According to r2SCAN + SOC, valence-band holes in TlVO3 (thallium metavanadate) (No. 57) has a Seebeck coefficient S at T = 600 K and doping concentration 1e+18 cm⁻³ of 779 μV/K, a Seebeck coefficient S at T = 600 K and doping concentration 1e+19 cm⁻³ of 581 μV/K, a Seebeck coefficient S at T = 600 K and doping concentration 1e+20 cm⁻³ of 383 μV/K and a Seebeck coefficient S at T = 600 K and doping concentration 1e+21 cm⁻³ of 187 μV/K.

At the r2SCAN + SOC level, electron carriers in NaHoS2 (No. 166) shows a Seebeck coefficient S at T = 600 K and doping concentration 1e+18 cm⁻³ of -625 μV/K, a Seebeck coefficient S at T = 600 K and doping concentration 1e+19 cm⁻³ of -428 μV/K, a Seebeck coefficient S at T = 600 K and doping concentration 1e+20 cm⁻³ of -236 μV/K and a Seebeck coefficient S at T = 600 K and doping concentration 1e+21 cm⁻³ of -83 μV/K.

According to r2SCAN + SOC, electron carriers in VFeRuAl (No. 216) (remark: The undoped crystal's own electrons and holes change the coefficient by 10 μV/K or more up to 10²⁰ per cm³ at 300 K, up to 10²⁰ at 600 K and up to 10²¹ at 900 K, and the second set's often at heavier doping and lower temperature too. Those values hang on the overlap, and on giving electrons and holes the same relaxation time. HSE06 gives these bands a gap of 0.71 eV) has a Seebeck coefficient S at T = 600 K and doping concentration 1e+18 cm⁻³ of -8 μV/K, a Seebeck coefficient S at T = 600 K and doping concentration 1e+19 cm⁻³ of -10 μV/K, a Seebeck coefficient S at T = 600 K and doping concentration 1e+20 cm⁻³ of -22 μV/K and a Seebeck coefficient S at T = 600 K and doping concentration 1e+21 cm⁻³ of -56 μV/K.

According to HSE06 + SOC, electron carriers in Y4Hf3O12 (No. 2) has a Seebeck coefficient S at T = 600 K and doping concentration 1e+18 cm⁻³ of -656 μV/K, a Seebeck coefficient S at T = 600 K and doping concentration 1e+19 cm⁻³ of -458 μV/K, a Seebeck coefficient S at T = 600 K and doping concentration 1e+20 cm⁻³ of -268 μV/K and a Seebeck coefficient S at T = 600 K and doping concentration 1e+21 cm⁻³ of -104 μV/K.

According to r2SCAN + SOC, electron carriers in PbSnTe2 (No. 166) (remark: The undoped crystal's own electrons and holes change the coefficient by 10 μV/K or more up to 10¹⁸ per cm³ at 300 K, up to 10¹⁹ at 600 K and up to 10²⁰ at 900 K, and the second set's often at heavier doping and lower temperature too. Those values, of which some even have their sign reversed, hang on the gap, and on giving electrons and holes the same relaxation time. r2SCAN usually makes a gap too narrow. HSE06 gives these bands a gap of 0.06 eV) has a Seebeck coefficient S at T = 600 K and doping concentration 1e+18 cm⁻³ of 8 μV/K, a Seebeck coefficient S at T = 600 K and doping concentration 1e+19 cm⁻³ of -133 μV/K and a Seebeck coefficient S at T = 600 K and doping concentration 1e+20 cm⁻³ of -126 μV/K.

According to HSE06 + SOC, electron carriers in LiInSi2O6 (No. 15) has a Seebeck coefficient S at T = 600 K and doping concentration 1e+18 cm⁻³ of -486 μV/K, a Seebeck coefficient S at T = 600 K and doping concentration 1e+19 cm⁻³ of -290 μV/K and a Seebeck coefficient S at T = 600 K and doping concentration 1e+20 cm⁻³ of -118 μV/K.

At the r2SCAN + SOC level, valence-band holes in Na2Sn(OH)6 (sodium stannate trihydrate) (No. 148) (remark: The holes are so heavy that they may hop rather than move in bands, which the calculation assumes) shows a Seebeck coefficient S at T = 600 K and doping concentration 1e+18 cm⁻³ of 833 μV/K, a Seebeck coefficient S at T = 600 K and doping concentration 1e+19 cm⁻³ of 634 μV/K, a Seebeck coefficient S at T = 600 K and doping concentration 1e+20 cm⁻³ of 436 μV/K and a Seebeck coefficient S at T = 600 K and doping concentration 1e+21 cm⁻³ of 234 μV/K.

At the r2SCAN + SOC level, holes in Ba2InSbSe5 (Cmc21) (remark: The undoped crystal's own electrons and holes change the coefficient by 10 μV/K or more up to 10¹⁸ per cm³ at 900 K, and the second set's often at heavier doping and lower temperature too. Those values hang on the gap, and on giving electrons and holes the same relaxation time. r2SCAN usually makes a gap too narrow. HSE06 gives these bands a gap of 1.45 eV) shows a Seebeck coefficient S at T = 600 K and doping concentration 1e+18 cm⁻³ of 617 μV/K, a Seebeck coefficient S at T = 600 K and doping concentration 1e+19 cm⁻³ of 419 μV/K, a Seebeck coefficient S at T = 600 K and doping concentration 1e+20 cm⁻³ of 226 μV/K and a Seebeck coefficient S at T = 600 K and doping concentration 1e+21 cm⁻³ of 53 μV/K.

According to r2SCAN + SOC, valence-band holes in LaCoAl4 (No. 51) (remark: The undoped crystal's own electrons and holes change the coefficient by 10 μV/K or more up to 10²⁰ per cm³ at 300 K, up to 10²¹ at 600 K and up to 10²¹ at 900 K, and the second set's often at heavier doping and lower temperature too. Those values, of which some even have their sign reversed, hang on the overlap, and on giving electrons and holes the same relaxation time. HSE06 gives these bands no gap) has a Seebeck coefficient S at T = 600 K and doping concentration 1e+18 cm⁻³ of -9 μV/K, a Seebeck coefficient S at T = 600 K and doping concentration 1e+19 cm⁻³ of -9 μV/K, a Seebeck coefficient S at T = 600 K and doping concentration 1e+20 cm⁻³ of -6 μV/K and a Seebeck coefficient S at T = 600 K and doping concentration 1e+21 cm⁻³ of 21 μV/K.

At the r2SCAN + SOC level, electron carriers in Cu2ZnGeTe3S (No. 8) (remark: The undoped crystal's own electrons and holes change the coefficient by 10 μV/K or more up to 10¹⁹ per cm³ at 300 K, up to 10²⁰ at 600 K and up to 10²⁰ at 900 K, and the second set's often at heavier doping and lower temperature too. Those values hang on the overlap, and on giving electrons and holes the same relaxation time. r2SCAN can close a real gap. HSE06 gives these bands a gap of 0.41 eV) shows a Seebeck coefficient S at T = 600 K and doping concentration 1e+18 cm⁻³ of -12 μV/K, a Seebeck coefficient S at T = 600 K and doping concentration 1e+19 cm⁻³ of -34 μV/K, a Seebeck coefficient S at T = 600 K and doping concentration 1e+20 cm⁻³ of -104 μV/K and a Seebeck coefficient S at T = 600 K and doping concentration 1e+21 cm⁻³ of -53 μV/K.

At the r2SCAN + SOC level, holes in Ag2BO2F (Cmcm) shows a Seebeck coefficient S at T = 600 K and doping concentration 1e+18 cm⁻³ of 743 μV/K, a Seebeck coefficient S at T = 600 K and doping concentration 1e+19 cm⁻³ of 545 μV/K, a Seebeck coefficient S at T = 600 K and doping concentration 1e+20 cm⁻³ of 346 μV/K and a Seebeck coefficient S at T = 600 K and doping concentration 1e+21 cm⁻³ of 148 μV/K.

According to HSE06 + SOC, valence-band holes in ordered CdSnSb1.5P0.5 (No. 5) has a Seebeck coefficient S at T = 600 K and doping concentration 1e+18 cm⁻³ of 221 μV/K, a Seebeck coefficient S at T = 600 K and doping concentration 1e+19 cm⁻³ of 299 μV/K, a Seebeck coefficient S at T = 600 K and doping concentration 1e+20 cm⁻³ of 145 μV/K and a Seebeck coefficient S at T = 600 K and doping concentration 1e+21 cm⁻³ of 56 μV/K.

At the r2SCAN + SOC level, electron carriers in barite-type barium tetrafluoroberyllate shows a Seebeck coefficient S at T = 600 K and doping concentration 1e+18 cm⁻³ of -505 μV/K, a Seebeck coefficient S at T = 600 K and doping concentration 1e+19 cm⁻³ of -309 μV/K and a Seebeck coefficient S at T = 600 K and doping concentration 1e+20 cm⁻³ of -132 μV/K.

According to HSE06 + SOC, electron carriers in BeAl2SiN4 (No. 121) has a Seebeck coefficient S at T = 600 K and doping concentration 1e+18 cm⁻³ of -476 μV/K, a Seebeck coefficient S at T = 600 K and doping concentration 1e+19 cm⁻³ of -284 μV/K and a Seebeck coefficient S at T = 600 K and doping concentration 1e+20 cm⁻³ of -139 μV/K.

At the r2SCAN + SOC level, electron carriers in Ba2YCu5S6 (No. 12) (remark: The undoped crystal's own electrons and holes change the coefficient by 10 μV/K or more up to 10¹⁸ per cm³ at 900 K, and the second set's often at heavier doping and lower temperature too. Those values hang on the gap, and on giving electrons and holes the same relaxation time. r2SCAN usually makes a gap too narrow. HSE06 gives these bands a gap of 1.83 eV) shows a Seebeck coefficient S at T = 600 K and doping concentration 1e+18 cm⁻³ of -583 μV/K, a Seebeck coefficient S at T = 600 K and doping concentration 1e+19 cm⁻³ of -385 μV/K, a Seebeck coefficient S at T = 600 K and doping concentration 1e+20 cm⁻³ of -190 μV/K and a Seebeck coefficient S at T = 600 K and doping concentration 1e+21 cm⁻³ of -64 μV/K.

According to r2SCAN + SOC, valence-band holes in half-Heusler TiPtSn (remark: The undoped crystal's own electrons and holes change the coefficient by 10 μV/K or more up to 10¹⁸ per cm³ at 600 K and up to 10¹⁹ at 900 K, and the second set's often at heavier doping and lower temperature too. Those values hang on the gap, and on giving electrons and holes the same relaxation time) has a Seebeck coefficient S at T = 600 K and doping concentration 1e+18 cm⁻³ of 689 μV/K, a Seebeck coefficient S at T = 600 K and doping concentration 1e+19 cm⁻³ of 503 μV/K, a Seebeck coefficient S at T = 600 K and doping concentration 1e+20 cm⁻³ of 308 μV/K and a Seebeck coefficient S at T = 600 K and doping concentration 1e+21 cm⁻³ of 134 μV/K.